r2SCAN meta-GGA gives Cl replacing N at the (11-21) twin boundary in TaN with the WC structure (most stable site, one solute atom per 0.66 nm²) a shortest Cl-Ta distance from the solute of 2.39 angstrom, a shortest Cl-N distance from the solute of 2.69 angstrom, a Cl solute charge from Bader analysis of -0.94 e and a V_Voronoi of the Cl solute of 13.2 Å^3.